DFT results

DFT-HSE06 predicts that CdZn5S4Se2 in P3m1, trigonal has an E_f of -0.89 eV atom⁻¹.

PBEsol+D4 predicts that AuAlSe2 in I-42d has an E_f of -0.38 eV atom⁻¹.

DFT-HSE06 gives Li3AuCl4 in R3m an E_f of -1.46 eV atom⁻¹.

vdW-DF-cx gives PtSbTe in Pmn2_1, orthorhombic an E_f of -0.27 eV atom⁻¹.

DFT (LDA) gives Al4NPAs2 in P-42m, tetragonal an E_f of -0.63 eV atom⁻¹.

r²SCAN+D4 gives Zn2CdHgS3Se in Pm an E_f of -0.75 eV atom⁻¹.

DFT-r2SCAN gives BaPdO3 in P6_3/mmc, hexagonal an E_f of -1.69 eV atom⁻¹.

optB88-vdW gives YRh2PtB in P4/mmm, tetragonal (remark: doubtful: it includes the strain energy of another functional's geometry) an E_f of -0.87 eV atom⁻¹.

r²SCAN+rVV10 predicts that CaSnBr4 in C2/m, monoclinic has an E_f of -1.75 eV atom⁻¹.

RPA@r²SCAN predicts that AlB2 in P6/mmm has an E_f of -0.05 eV atom⁻¹. In experiments on it, the formation enthalpy is -67 kJ/mol (hexagonal).

DFT-r2SCAN predicts that CdSnGeZnO4 in Pm, monoclinic has an E_f of -1.27 eV atom⁻¹.

MS-PBEl gives YLiO2 in P6_3/mmc, hexagonal an E_f of -2.86 eV atom⁻¹.

DFT-PBEsol gives NaLiCd2I6 in Cm, monoclinic an E_f of -0.99 eV atom⁻¹.

DFT-r2SCAN predicts that Na4BrF3 in Pm-3m, cubic has an E_f of -2.46 eV atom⁻¹.

DFT-r2SCAN predicts that InSbS in P2_1/m, monoclinic has an E_f of -0.49 eV atom⁻¹.

PBEsol+D3(BJ) gives LiAgGa2Te4 in I-4, tetragonal (remark: doubtful: it includes the strain energy of another functional's geometry) an E_f of -0.31 eV atom⁻¹.

rVV10 gives Ti2S3Se in Pm an E_f of -1.36 eV atom⁻¹.

DFT-r2SCAN gives NaSbTe2 in R3m an E_f of -0.52 eV atom⁻¹.

r²SCAN+rVV10 gives Sr2TeI2 in P-3m1, trigonal an E_f of -2.13 eV atom⁻¹.

DFT (LDA) gives Ga4SeS3Te2 in Cm, monoclinic an E_f of -0.61 eV atom⁻¹.

DFT-r2SCAN predicts that Li2Be2PAs in P-6m2, hexagonal has an E_f of -0.60 eV atom⁻¹.

AM05 gives KIn2 in Imma, orthorhombic (remark: doubtful: it includes the strain energy of another functional's geometry) an E_f of -0.12 eV atom⁻¹.

PBEsol+D3(BJ) predicts that AgAlF6 in R-3, rhombohedral (remark: doubtful: it includes the strain energy of another functional's geometry) has an E_f of -2.11 eV atom⁻¹.

DFT-PBEsol gives Nb2AgC in P6_3/mmc, hexagonal an E_f of -0.29 eV atom⁻¹.